Simulation summary

| formula | space group | case | theory | remark | result |
|---|---|---|---|---|---|
| Ga3AlP4 | Cm | - | HSE06@PBE | - | theoretical Eg 2.27 eV |
| α-Ti | P63/mmc | -0.8% biaxial strain in the (0001) plane | PBE | without LO-TO splitting | highest Γ-point phonon frequency 178 cm^-1 |
| WCoGe | P-62m | - | SevenNet-0 (machine-learned potential) | - | arithmetic mean of the Voigt and Reuss shear moduli 46.19 GPa; Young's modulus (Voigt–Reuss–Hill average) 130.3 GPa; second-order elastic constant C11 295.1 GPa; second-order elastic constant C12 211.2 GPa; second-order elastic constant C13 220.6 GPa; second-order elastic constant C33 284.6 GPa |
| Sn2Cd2Se3Te | P4/mmm | - | LDA | - | cell volume per atom 24.9 A^3/atom |